Simulation summary

Sc2AsSe (space group P63/mmc); mBEEF (remark: doubtful: it includes the strain energy of another functional's geometry); E_form: -1.65 eV/atom
In2Ga4Te5Se, I substituting for Te (site 3 of 5) in a sheet, 1 in 15; r2SCAN (remark: doubtful); electron work function: 3.60 eV
Ba2Mg4InGa3 (space group P-4m2), Ge substituting for In, 1 in 4; r2SCAN; lattice parameter a: 4.788 Å; length of lattice vector c: 11.65 Å; mean dopant–neighbour distance over the 4 closest atoms: 2.716 Å; change in cell volume per atom: -0.910 %
BiSbSSe2 (space group Pm); r2SCAN+D3(BJ); bulk modulus K: 34 GPa